compound; system; method; remark; result
α-cristobalite SiO2(101) surface with 4.9 single silanol groups per nm²; "Hf atom (in a molecule with no bond to the surface; bonded to 3 N and 5 C) of intact adsorbed HfCp(NMe2)3, adsorbate coverage of 0.61 per nm²"; r2SCAN ΔSCF on r2SCAN+rVV10 geometries; "its lab check passed, but had no case like this; its calibration, in a metal, may not carry over; less sure for a transition metal in a compound"; core-level Hf 4f7/2 binding energy (from the vacuum level of the adsorbate-free surface, calibrated to one measured line) 21.22 eV
amorphous HfO2 with 6.7 OH per nm²; "Hf atom (in C11H24HfN3; bonded to 3 N and 5 C, and to 2 O of the surface) of reacted HfCp(NMe2)3 (split into C9H17HfN2 (on O) and C2H7N (with H from the slab, with no bond to the surface)), coverage 0.84 per nm²"; r2SCAN ΔSCF on r2SCAN+rVV10 geometries; "its lab check passed, but had no case like this; one small patch, and a learned potential made the glass; its calibration, in a metal, may not carry over; other products may be lower; less sure for a transition metal in a compound"; core-level Hf 4f7/2 binding energy (from the vacuum level of the adsorbate-free surface, calibrated to one measured line) 19.95 eV
pristine (0001) facet of β-phase Si3N4; "Hf atom (in C9H24HfN3; bonded to 3 N, H and 2 C, and to N of the surface) of the adsorbed product of the step Hf(NEtMe)4 → Hf(NEtMe)3* + NEtMe*, adsorbate coverage of 0.67 per nm²"; r2SCAN ΔSCF on r2SCAN+rVV10 geometries; "its lab check passed, but had no case like this; the surface is metastable, as it has a lower form; its calibration, in a metal, may not carry over; the product may have lower forms; less sure, as electrons probably drifted into a level that the hole pulls down; less sure for a transition metal in a compound"; core-level Hf 4f7/2 binding energy (from the vacuum level of the adsorbate-free surface, calibrated to one measured line) 22.74 eV
bare W(110); "Hf atom (in C10H9ClHf; bonded to 10 C and Cl, and to 3 W of the surface) of reacted HfCp2Cl2 (split into C10H9ClHf (on W), H (on W) and Cl (on W)), coverage 0.88 per nm²"; RPBE ΔSCF on r2SCAN+rVV10 geometries; "its lab check passed, but had no case like this; its calibration, in a metal, may not carry over; other products may be lower; less sure for a transition metal in a compound"; core-level Hf 4f7/2 binding energy (from the Fermi level, calibrated to one measured line) 15.36 eV
clean TiN(100); Hf atom (bonded to 4 I, and to N of the surface) of intact adsorbed HfI4, adsorbate coverage of 0.86 per nm²; PBEsol ΔSCF on r2SCAN+rVV10 geometries; "its lab check passed, but had no case like this; its calibration, in a metal, may not carry over; less sure for a transition metal in a compound"; core-level Hf 4f7/2 binding energy (from the Fermi level, calibrated to one measured line) 15.50 eV
pristine α-Al2O3(0001); "Hf atom (in Cl3Hf; bonded to 3 Cl, and to 3 O of the surface) of the adsorbed product of the step HfCl4 → HfCl3* + Cl*, adsorbate coverage of 0.73 per nm²"; r2SCAN ΔSCF on r2SCAN+rVV10 geometries; "its lab check passed, but had no case like this; its calibration, in a metal, may not carry over; the product may have lower forms; less sure for a transition metal in a compound"; core-level Hf 4f7/2 binding energy (from the vacuum level of the adsorbate-free surface, calibrated to one measured line) 22.41 eV
clean (101)-oriented anatase-type TiO2 surface; "Hf atom (in Cl3Hf; bonded to 3 Cl, and to 3 O of the surface) of the adsorbed product of the step HfCl4 → HfCl3* + Cl*, adsorbate coverage of 0.86 per nm²"; r2SCAN ΔSCF on r2SCAN+rVV10 geometries; "its lab check passed, but had no case like this; its calibration, in a metal, may not carry over; the product may have lower forms; less sure for a transition metal in a compound"; core-level Hf 4f7/2 binding energy (from the vacuum level of the adsorbate-free surface, calibrated to one measured line) 22.49 eV
gaseous hafnium tetraiodide (HfI4); Hf atom (bonded to 4 I), isolated-molecule calculation; r2SCAN ΔSCF on r2SCAN+rVV10 geometries; "its lab check passed, but lacked some of these elements; its calibration, in a metal, may not carry over; less sure for a transition metal in a compound"; core-level Hf 4f7/2 binding energy (from the vacuum level, calibrated to one measured line) 23.29 eV